Computed values

Crystal, Symmetry, Theory, Width of hyperbolic range [eV], Mean interband ε2 from 800 to 2500 nm
La4AgN, Pmmn, DFT-r2SCAN, 0.00, 32